First-principles data

| crystal | space group | functional | result |
|---|---|---|---|
| rubidium magnesium thallium antimonide Rb₂MgTlSb₂ | Ibam, #72 | r²SCAN+rVV10 | absolute value of the nuclear quadrupole coupling constant of antimony 292 MHz; highest nuclear quadrupole resonance frequency of antimony 84.1 MHz |
| Sc₂CuZn intermetallic | P4/mmm, #123 | r²SCAN | absolute value of the nuclear quadrupole coupling constant of copper 4.47 MHz; highest nuclear quadrupole resonance frequency of copper 2.24 MHz; main component Vzz of the EFG tensor at Zn -0.46 ×10²¹ V/m²; asymmetry parameter η of the Zn EFG tensor 0.00; absolute value of the nuclear quadrupole coupling constant of zinc 1.36 MHz; highest nuclear quadrupole resonance frequency of zinc 0.408 MHz |
| CaMg₁₄Zr intermetallic | P-6m2, #187 | r²SCAN | absolute value of the nuclear quadrupole coupling constant of zirconium 13.8 MHz; highest nuclear quadrupole resonance frequency of zirconium 4.15 MHz |
| cesium mercury aluminum sulfide CsHg₂AlS₄ | I222, #23 | r²SCAN+rVV10 | absolute value of the nuclear quadrupole coupling constant of aluminum 0.816 MHz; highest nuclear quadrupole resonance frequency of aluminum 0.229 MHz; main component Vzz of the EFG tensor at S 14.0 ×10²¹ V/m²; asymmetry parameter η of the S EFG tensor 0.74; absolute value of the nuclear quadrupole coupling constant of sulfur 23.6 MHz; highest nuclear quadrupole resonance frequency of sulfur 12.8 MHz |
| green phase BaYb₂CuO₅ | - | r²SCAN+U | absolute value of the nuclear quadrupole coupling constant of copper 69.9 MHz; highest nuclear quadrupole resonance frequency of copper 34.9 MHz |
| Al2 Co1 Cu2 Hf2 Pd1 | P-4m2, #115 | r²SCAN | absolute value of the nuclear quadrupole coupling constant of cobalt 3.44 MHz; highest nuclear quadrupole resonance frequency of cobalt 0.735 MHz; main component Vzz of the EFG tensor at Pd -0.91 ×10²¹ V/m²; asymmetry parameter η of the Pd EFG tensor 0.88; absolute value of the nuclear quadrupole coupling constant of palladium 14.5 MHz; highest nuclear quadrupole resonance frequency of palladium 3.93 MHz |
| Ca2IrGe2 | P4/mbm | r²SCAN | absolute value of the nuclear quadrupole coupling constant of germanium 25.0 MHz; highest nuclear quadrupole resonance frequency of germanium 4.04 MHz |
| MnInF5 | Immm | r²SCAN+U | absolute value of the nuclear quadrupole coupling constant of indium 35.1 MHz; highest nuclear quadrupole resonance frequency of indium 5.54 MHz |